Simulation summary

PBEsol run on Cd2Zn2SSe3 [Amm2] (remark: doubtful) finished: εs = 11
HSE06 run on Fr2CuAgO4 [Amm2], +3% uniaxial strain along [100] finished: lattice parameter a = 5.874 angstrom, c = 12.40 angstrom, volumetric mass density = 5.673 g/cm3, mean distance to the closest neighbouring atom = 2.152 angstrom, shortest bond length from O to its first coordination sphere = 1.836 angstrom, longest O bond length in the first coordination shell = 2.002 angstrom
PBEsol run on Ca2In3GaTe8 [Pm], +3.6% biaxial strain in the (010) plane (remark: without LO-TO splitting) finished: top zone-centre optical mode = 202 cm-1
HSE06 run on In2GaAlP3Sb [Cm], +1% biaxial strain in the (001) plane finished: theoretical minimum direct band gap = 0.945 eV, energy relative to the unstrained structure = 1.596 meV/atom, mean in-plane stress σ∥ (positive = tensile) = 1.013 GPa